DFT results

hexagonal SrPtCu in P-6m2 was studied in GGA-PBEsol, where its volume equals 22 Å³/atom.
monoclinic BaSr₃Ca₂O₆ in C2/m was studied in SevenNet-l3i5+D3(BJ) (machine-learned potential), where its volume equals 17 Å³/atom.
Within r²SCAN, rhombohedral magnesium germanium nitride in R3m (under uniaxial strain of -0.5% in the [0001] direction) is found to have a volume of 12 Å³/atom.
Within LAK, tetragonal MgAlIn₂ in I-4m2 (under biaxial strain of +3% in the (001) plane) is found to have a volume of 23 Å³/atom.
CdSnBiSb in Cm was studied in HSE, where its volume equals 37 Å³/atom.
hexagonal HfZrGa in P6₃/mmc was studied in BEEF-vdW, where its volume equals 20 Å³/atom.
Within HSE12, trigonal BaSrZn₂In₂ in P-3m1 is found to have a volume of 29 Å³/atom.
rhombohedral scandium(III) selenide in R-3m was studied in r2SCAN+rVV10, where its volume equals 24 Å³/atom.